Simulation summary

Calculations on Mg₅S₄Se (I4/mmm) with PBEsol yield an enthalpy of formation of -1.44 eV atom⁻¹. With HSE06, we obtain for AuCuBa₂O₄ (P4/mmm) ((100)-plane biaxial strain: -2%) a mean atomic volume of 16.4 A^3/atom.